[r²SCAN] rhodium aluminum sulfide RhAl₃S₆ in R3̄, +0.8% uniaxial deformation along [0001]: strain energy = 0.393 meV atom⁻¹, uniaxial stress (tension positive) = 0.907 GPa
[MACE-MPA-0+D3(BJ) (machine-learned potential)] gallium chloride GaCl in C2/m, sheared by +3.6% between the [100] and [010] axes (remark: doubtful: it relaxed to a cell whose proportions differ from the given one's by over 8%): strain energy = 1.924 meV atom⁻¹, τ_shear = 0.588 GPa
[PET-MAD-S 1.6+D3(BJ) (machine-learned potential)] MgSe in R3m, +1.6% uniaxial strain along [1-100]: strain energy = 0.940 meV atom⁻¹, uniaxial stress (tension positive) = 0.756 GPa
[rVV10] 3R-MoS₂, +2% uniaxial deformation along [11̄00]: strain energy = 4.006 meV atom⁻¹, uniaxial stress (tension positive) = 3.582 GPa
[r²SCAN] AgPS in Pnma, (001) biaxial strain, ε = -1.2%: strain energy = 1.600 meV atom⁻¹, mean biaxial stress (tension positive) = -1.058 GPa
[PET-MAD-S 1.6 (machine-learned potential)] AgTeF₆ in Fm3̄m, (111) biaxial strain, ε = +2.4%: strain energy = 0.671 meV atom⁻¹, mean biaxial stress (tension positive) = 0.284 GPa
[WC] intermetallic TiAuIn in F4̄3m, (001) biaxial strain, ε_∥ = +3%, ε_⊥ = 0: strain energy = 27.54 meV atom⁻¹, mean biaxial stress (tension positive) = 6.617 GPa
[DFT-LDA] Ca₂AuO₂Br in R3̄m, (0001) biaxial strain, ε_∥ = -4.5%, ε_⊥ = 0: strain energy = 44.54 meV atom⁻¹, mean biaxial stress (tension positive) = -9.384 GPa